Computed values

compound; symmetry; case; theory; remark; result
amorphous In-Ga-Zn oxide (In:Ga:Zn = 1:2:1); -; "Ga atom (neighbours O at 1.86, 1.87, 1.87 and 1.88 Å; nearest metal Ga at 2.88 Å; 2.31 Å from the defect) at an O vacancy (charge +2; the missing O was bonded to 2 Ga and 1 Zn; nearest metals Zn at 2.2 Å, Ga at 2.3 Å, Ga at 2.3 Å, Ga at 3.0 Å and Ga at 3.2 Å)"; LAK ΔSCF on r2SCAN geometries; "not checked against measurements; a learned potential made the glass; without the cell's charged background, about 0.2 eV higher per unit of positive charge"; Ga 2p BE shift vs. mean Ga BE of the defect-free film 0.60 eV
low-density amorphous InGaZnO4 (5.53 g/cm³); -; metal atom (of those within 4 Å) whose 1s level changes most at an O vacancy (charge +2); r2SCAN ΔSCF; "not checked against measurements; a learned potential made the glass; without the cell's charged background, about 0.2 eV higher per unit of positive charge; some sites include a lasting rearrangement of the glass"; "Ga 2p ⟨ΔEb⟩ over 10 Ga sites (zero at the mean Ga binding energy of the film without defects) 0.53 eV; minimum Ga 2p core-level shift (CLS) across 10 Ga sites, referenced to the mean Ga binding energy in the defect-free film 0.06 eV; Ga 2p BE shift vs. the defect-free film's Ga mean (highest of 10 sites occupied by Ga) 0.99 eV; In 3d ⟨ΔEb⟩ over 14 In sites (zero at the mean In binding energy of the film without defects) 0.50 eV; minimum In 3d core-level shift (CLS) across 14 In sites, referenced to the mean In binding energy in the defect-free film 0.12 eV; In 3d BE shift vs. the defect-free film's In mean (highest of 14 sites occupied by In) 0.85 eV"
In-Ga-Zn oxide (amorphous, 1:1:2 metal atomic ratio); -; "Ga atom (neighbours O at 1.82, 1.83, 1.85 and 1.91 Å; nearest metal Ga at 2.91 Å; 2.4 Å from the defect) at interstitial H (charge +1; as a hydroxyl; nearest metals Ga at 2.4 Å, Ga at 2.6 Å, In at 2.8 Å, Zn at 3.1 Å and In at 3.3 Å)"; r2SCAN ΔSCF; "not checked against measurements; a learned potential made the glass; without the cell's charged background, about 0.2 eV higher per unit of positive charge"; Ga 2p BE shift vs. mean Ga BE of the defect-free film 0.26 eV
epitaxial In0.5Ga0.5P constrained to the in-plane lattice of its GaAs(001) substrate; -; mean line of the regular Ga atoms inside the In0.5Ga0.5P in a stack; HSE06 ΔSCF; "one small model of the interface; the alloy is an ordered stand-in; includes this model's interface dipole"; Ga 2p binding energy shift relative to the average inside the GaAs layer 0.17 eV
amorphous InGaZnO4 with an amorphous SiO2 overlayer; -; "Ga atom (bonded to 5 O at 1.86 to 2.12 Å; 5.2 Å into the amorphous InGaZnO4 from the interface) in a stack"; r2SCAN ΔSCF on HSE06 geometries; "atoms' shifts narrowly missed their lab check; one small model of the interface"; Ga 2p XPS peak shift towards higher binding energy from the average position inside the amorphous InGaZnO4 0.01 eV
a-Ga2O3; -; "Ga atom (with a share of the trapped electrons; neighbours O at 1.95, 1.95, 2.04 and 2.05 Å; nearest metal Ga at 2.42 Å; 2.61 Å from the defect) at interstitial H (charge -1; as a hydroxyl; nearest metals Ga at 2.6 Å, Ga at 2.6 Å, Ga at 2.8 Å, Ga at 2.9 Å and Ga at 3.1 Å)"; HSE06 ΔSCF on r2SCAN geometries; "not checked against measurements; a learned potential made the glass; metals trap two of the electrons, and in HSE06 such forms are almost never as stable as charge +1; includes a lasting rearrangement of the glass; without the cell's charged background, about 0.2 eV higher per unit of positive charge"; Ga 2p BE shift vs. mean Ga BE of the defect-free film -0.78 eV
indium gallium oxide (amorphous, 2 In per 1 Ga); -; "Ga atom (neighbours O at 1.77, 1.83, 1.87 and 1.91 Å; nearest metal In at 2.65 Å; 2.71 Å from the defect) at an O vacancy (charge +2; the missing O was bonded to 2 In and 2 Ga; nearest metals Ga at 2.2 Å, In at 2.6 Å, In at 2.7 Å, Ga at 2.7 Å and Ga at 3.4 Å)"; r2SCAN ΔSCF; "not checked against measurements; a learned potential made the glass; without the cell's charged background, about 0.2 eV higher per unit of positive charge"; Ga 2p BE shift vs. mean Ga BE of the defect-free film 0.28 eV
amorphous In-Ga-Zn oxide (In:Ga:Zn = 1:3:2); -; "Ga atom (with a share of the trapped electrons; neighbours O at 1.84, 1.96 and 2.03 Å; nearest metal Zn at 2.53 Å; 1.61 Å from the defect) at an O vacancy (charge 0; the missing O was bonded to 1 In, 1 Ga and 1 Zn; nearest metals Zn at 1.5 Å, Ga at 1.6 Å, In at 2.5 Å, Ga at 3.1 Å and Ga at 3.1 Å)"; r2SCAN ΔSCF; "not checked against measurements; a learned potential made the glass"; Ga 2p BE shift vs. mean Ga BE of the defect-free film -0.43 eV
In-Ga-Zn oxide (amorphous, 1:4:1 metal atomic ratio); -; "Ga atom (neighbours O at 1.80, 1.81, 1.86 and 1.93 Å; nearest metal Ga at 2.98 Å), quenched sample no. 2, free of defects"; r2SCAN ΔSCF; "not checked against measurements; a learned potential made the glass"; Ga 2p BE shift vs. mean Ga BE of the defect-free film 0.01 eV
In-Ga-Zn oxide (amorphous, 2:1:2 metal atomic ratio); -; "Ga atom (with a share of the trapped electrons; neighbours O at 1.88, 1.90 and 1.96 Å; nearest metal In at 2.73 Å; 1.24 Å from the defect) at an O vacancy (charge 0; the missing O was bonded to 1 In and 2 Ga; nearest metals Ga at 1.2 Å, In at 1.9 Å, Ga at 2.1 Å, Ga at 3.3 Å and Zn at 3.4 Å)"; HSE06 ΔSCF on r2SCAN geometries; "not checked against measurements; a learned potential made the glass; it may ionize in a larger cell"; Ga 2p BE shift vs. mean Ga BE of the defect-free film -1.00 eV
amorphous In-Ga-Zn oxide (In:Ga:Zn = 4:2:3); -; "Ga atom (with a share of the trapped electrons; neighbours O at 1.89, 1.92 and 1.92 Å; nearest metal Zn at 2.53 Å; 1.62 Å from the defect) at an O vacancy (charge 0; the missing O was bonded to 1 In, 1 Ga and 1 Zn; nearest metals Ga at 1.6 Å, Zn at 1.7 Å, In at 2.3 Å, In at 3.0 Å and Zn at 3.1 Å)"; LAK ΔSCF on r2SCAN geometries; "not checked against measurements; a learned potential made the glass"; Ga 2p BE shift vs. mean Ga BE of the defect-free film -0.54 eV
pseudomorphic Al0.25Ga0.75N on GaN(0001); -; "Ga atom (bonded to 4 N at 1.94 to 1.96 Å; 3.4 Å from the defect's centre; 1.6 Å into the Al0.25Ga0.75N from the interface at the Ga face (0001) of GaN) at interstitial H (charge +1; 2.7 Å into the Al0.25Ga0.75N from the interface at the Ga face (0001) of GaN) in a stack"; HSE06 ΔSCF; "atoms' shifts narrowly missed their lab check; one small model of the interface; the alloy is an ordered stand-in"; ΔBE (Ga 2p, same atom, with defect minus without) 0.32 eV
amorphous Al2O3 on β-Ga2O3(-201); -; "Ga atom (bonded to 4 O at 1.77 to 2.08 Å; 5.0 Å from the defect's centre; 0.2 Å into the β-Ga2O3 from the interface) at an O vacancy with added H (charge +3; 4.6 Å into the β-Ga2O3 from the interface) in a stack"; PBEsol ΔSCF on HSE06 geometries; "atoms' shifts narrowly missed their lab check; one small model of the interface; the glass has partly ordered; includes a wider rearrangement of the stack; atoms move off their sites; the passivant doesn't stay bonded at the defect"; "ΔBE (Ga 2p, same atom, with defect minus without) 1.12 eV; contribution of initial-state effects to the gallium 2p XPS shift compared with the same atom without the defect 1.19 eV; Ga 2p ΔBE, final-state part (with defect minus without, same atom) -0.07 eV"
amorphous InGaZn4O7 with an amorphous HfO2 overlayer; -; "Ga atom (bonded to 3 O at 1.83 to 1.92 Å and 1 N at 1.91 Å; bonded to the added N; 0.5 Å into the amorphous InGaZn4O7 from the interface) at an O vacancy with added NH (charge 0; 1.2 Å into the amorphous InGaZn4O7 from the interface) in a stack"; PBEsol ΔSCF on HSE06 geometries; "atoms' shifts narrowly missed their lab check; one small model of the interface"; "core-level shift (CLS) of Ga 2p from its mean binding energy inside the pristine (defect-free) amorphous InGaZn4O7 -0.31 eV; initial-state part of ΔEB(Ga 2p) w.r.t. the mean EB of interior sites in amorphous InGaZn4O7 with the defect absent -0.17 eV; Ga 2p CLS, screening part (ref. mean line inside defect-free a-InGaZn4O7) -0.14 eV"
amorphous In-Ga-Zn oxide (In:Ga:Zn = 5:1:3); -; "Ga atom (with a share of the trapped electrons; neighbours O at 1.86, 1.91 and 1.94 Å; nearest metal Zn at 2.38 Å; 1.71 Å from the defect) at an O vacancy (charge 0; the missing O was bonded to 2 In, 1 Ga and 1 Zn; nearest metals Ga at 1.7 Å, Zn at 1.7 Å, In at 2.5 Å, In at 3.0 Å and Ga at 3.5 Å)"; HSE06 ΔSCF on r2SCAN geometries; "not checked against measurements; a learned potential made the glass"; Ga 2p BE shift vs. mean Ga BE of the defect-free film -0.85 eV
zincblende gallium arsenide; -; carbon at the arsenic position, charge -1, atom: Ga with 1 C at 2.05 Å and 3 As at 2.52 Å, 2.0 Å from the defect; PBEsol ΔSCF on r2SCAN geometries; "such values missed their lab check, which had only other elements; one k-point can split like atoms by about 0.3 eV"; EB(Ga 2p) − EB(Ga 2p, perfect crystal) -0.30 eV
In-Ga-Zn oxide (amorphous, 4:1:1 metal atomic ratio); -; "Ga atom (with a share of the trapped electrons; neighbours O at 1.83, 1.87 and 1.93 Å; nearest metal Zn at 2.74 Å; 1.57 Å from the defect) at an O vacancy (charge 0; the missing O was bonded to 1 In, 1 Ga and 2 Zn; nearest metals Ga at 1.6 Å, In at 1.7 Å, Zn at 2.4 Å, Zn at 2.5 Å and Zn at 3.5 Å)"; HSE06 ΔSCF on r2SCAN geometries; "not checked against measurements; a learned potential made the glass"; Ga 2p BE shift vs. mean Ga BE of the defect-free film -0.35 eV
diamond cubic silicon; Fd-3m, #227; gallium at a substitutional site neighboring nitrogen at a substitutional site, charge 0, atom: Ga with 3 Si at 2.37 to 2.38 Å and 1 N at 2.93 Å, part of the defect; r2SCAN ΔSCF; "such values missed their lab check, which had only other elements; one k-point can split like atoms by about 0.3 eV"; "ΔEB(Ga 2p) relative to Ga_Si (q = -1) 1.24 eV; initial-state contribution to the Ga 2p core-level shift relative to substitutional Ga on the Si site in charge state -1 1.07 eV; final-state contribution to the Ga 2p core-level shift relative to Ga on the Si site in charge state -1 0.17 eV"
SiO2 on the polar faces of GaN; -; "Ga atom (bonded to 1 H at 1.78 Å and 4 N at 1.98 to 2.02 Å; bonded to the added H; 4.0 Å into the GaN from the interface at the N face (000-1) of GaN) at interstitial H (charge -1; 4.6 Å into the GaN from the interface at the N face (000-1) of GaN) in a stack"; PBEsol ΔSCF on HSE06 geometries; "atoms' shifts narrowly missed their lab check; one small model of the interface"; "ΔBE (Ga 2p, same atom, with defect minus without) -0.71 eV; contribution of initial-state effects to the gallium 2p XPS shift compared with the same atom without the defect -0.69 eV; Ga 2p ΔBE, final-state part (with defect minus without, same atom) -0.02 eV"
wurtzite GaN; P63mc; interstitial W, charge +4, atom: Ga with 4 N at 1.84 to 2.14 Å, 1 W at 2.42 Å and 3 Ga at 2.59 to 2.70 Å, 2.4 Å from the defect; r2SCAN ΔSCF; such values missed their lab check, which had only other elements; "EB(Ga 2p) − EB(Ga 2p, perfect crystal) 2.00 eV; initial-state component of the gallium 2p XPS chemical shift, referenced to the defect-free host 2.34 eV; final-state term of the Ga 2p CLS (referenced to the defect-free bulk) -0.34 eV"
In-Ga-Zn oxide (amorphous, 1:3:6 metal atomic ratio); -; "Ga atom (neighbours O at 1.85, 1.88 and 1.96 Å; H at 1.55 Å; nearest metal Zn at 2.75 Å; 1.55 Å from the defect) at an O vacancy holding two H (charge 0; as two H on metals; the missing O was bonded to 1 Ga and 3 Zn; nearest metals Zn at 2.0 Å, Zn at 2.1 Å, Ga at 2.6 Å, Zn at 2.8 Å and Zn at 3.3 Å)"; LAK ΔSCF on r2SCAN geometries; "not checked against measurements; a learned potential made the glass"; Ga 2p BE shift vs. mean Ga BE of the defect-free film 0.55 eV
In-Ga-Zn oxide (amorphous, 2:3:1 metal atomic ratio); -; "Ga atom (neighbours O at 1.79, 1.87 and 1.87 Å; H at 1.60 Å; nearest metal In at 3.04 Å; 1.6 Å from the defect) at an O vacancy holding one H (charge +1; as H on metal; the missing O was bonded to 2 In and 1 Ga; nearest metals Ga at 1.7 Å, In at 2.1 Å, In at 3.3 Å, In at 3.5 Å and Ga at 3.6 Å)"; r2SCAN ΔSCF; "not checked against measurements; a learned potential made the glass; without the cell's charged background, about 0.2 eV higher per unit of positive charge"; Ga 2p BE shift vs. mean Ga BE of the defect-free film 0.22 eV
indium gallium oxide (amorphous, 3 In per 1 Ga); -; "metal with a share of the trapped electrons at an O vacancy holding one H (charge -1; with two electrons trapped on metals)"; LAK ΔSCF on r2SCAN geometries; "not checked against measurements; a learned potential made the glass; without the cell's charged background, about 0.2 eV higher per unit of positive charge; most sites may ionize in a larger cell; most sites are probably less stable than at charge +1"; "Ga 2p ⟨ΔEb⟩ over 6 Ga sites (zero at the mean Ga binding energy of the film without defects) -0.48 eV; minimum Ga 2p core-level shift (CLS) across 6 Ga sites, referenced to the mean Ga binding energy in the defect-free film -0.79 eV; Ga 2p BE shift vs. the defect-free film's Ga mean (highest of 6 sites occupied by Ga) -0.10 eV"
amorphous In-Ga-Zn oxide (In:Ga:Zn = 3:1:1); -; "Ga atom (with a share of the trapped electrons; neighbours O at 1.85, 1.87 and 1.98 Å; nearest metal In at 2.67 Å; 4.91 Å from the defect) at an O vacancy holding one H (charge -1; as H on metal; the missing O was bonded to 3 In and 1 Ga; nearest metals Ga at 1.7 Å, In at 2.4 Å, In at 2.6 Å, In at 2.9 Å and In at 3.4 Å)"; HSE06 ΔSCF on r2SCAN geometries; "not checked against measurements; a learned potential made the glass; it may ionize in a larger cell; metals trap two of the electrons, and in HSE06 such forms are almost never as stable as charge +1; includes a lasting rearrangement of the glass; without the cell's charged background, about 0.2 eV higher per unit of positive charge"; Ga 2p BE shift vs. mean Ga BE of the defect-free film -0.90 eV
zincblende gallium phosphide; F-43m, #216; arsenic at the gallium position, charge 0, atom: Ga with 4 P at 2.36 Å, 3.9 Å from the defect; HSE06 ΔSCF on r2SCAN geometries; such values missed their lab check, which had only other elements; EB(Ga 2p) − EB(Ga 2p, perfect crystal) 0.04 eV
amorphous In-Ga oxide (In:Ga = 1:5); -; "Ga atom (neighbours O at 1.94, 1.94, 1.98, 1.98 and 2.00 Å; nearest metal Ga at 2.91 Å; 2.5 Å from the defect) at an O vacancy (charge +2; the missing O was bonded to 3 Ga; nearest metals Ga at 2.0 Å, Ga at 2.1 Å, Ga at 2.5 Å, In at 3.0 Å and Ga at 3.3 Å)"; r2SCAN ΔSCF; "not checked against measurements; a learned potential made the glass; without the cell's charged background, about 0.2 eV higher per unit of positive charge"; Ga 2p BE shift vs. mean Ga BE of the defect-free film 0.70 eV